Simulation summary

Q: What does r2SCAN meta-GGA give for KAsBrF₃ in P1̄, #2?
A: The 4p-projected electron count per Br site in the occupied bands is 5.6, the centroid of the occupied Br 4p PDOS (E_VBM = 0) is -0.67 eV, the 2p-projected electron count per F site in the occupied bands is 5.6 and the centroid of the occupied F 2p PDOS (E_VBM = 0) is -4.71 eV.

Task: estimate the r2SCAN meta-GGA result for CaAg₂Ga₃ in P6/mmm, #191.
Answer: ΔE_f -0.28 eV atom⁻¹

Q: What does r2SCAN shifted to the HSE06 gap give for Pb4Zr3TiO12 in Pm?
A: The long-wavelength limit of the optical refractive index n_∞ is 2.33, the high-frequency relative permittivity is 5.41, the index of refraction at 589 nm is 2.41, the Δn (long-wavelength limit) is 0.046, the Δn at 589 nm is 0.055 and the Abbe coefficient is 22.

Task: estimate the r2SCAN meta-GGA result for Mg₂HfSnN₄ in P2/m, #10.
Answer: 5d-projected electron count per Hf site in the occupied bands 2.0, centroid of the occupied Hf 5d PDOS (E_VBM = 0) -3.34 eV, 5s-projected electron count per Sn site in the occupied bands 0.9, centroid of the occupied Sn 5s PDOS (E_VBM = 0) -8.76 eV, 5p-projected electron count per Sn site in the occupied bands 1.1 and centroid of the occupied Sn 5p PDOS (E_VBM = 0) -4.04 eV

Task: estimate the r2SCAN meta-GGA result for Ti₂Co₄GaGe in R3̄m, #166.
Answer: slope of ln(magnetic moment) vs. ln(volume) 1.71 and bulk modulus 194 GPa

Q: What does r2SCAN meta-GGA give for Cu₆Ag in I4/mmm, #139?
A: The ΔE_f is 0.05 eV atom⁻¹.

Q: What does r2SCAN shifted to the HSE06 gap give for Ag₂SiF₈ in C2/m, #12?
A: The refractive index along the b axis at 589 nm is 1.66, the index of refraction at 589 nm along a principal axis tilted 28° from a is 1.89 and the n at 589 nm along the indicatrix axis 26° from the crystallographic c axis is 2.11.

Q: What does r2SCAN+rVV10 give for CuGaCr₄Te₈ in F4̄3m, #216?
A: The 3d-projected electron count per Cu site in the occupied bands is 9.8, the band center ε_3d − E_F of occupied Cu states is -2.48 eV, the 4s-projected electron count per Ga site in the occupied bands is 1.2, the band center ε_4s − E_F of occupied Ga states is -7.70 eV, the 4p-projected electron count per Ga site in the occupied bands is 1.9 and the 3d-projected electron count per Cr site in the occupied bands is 4.9.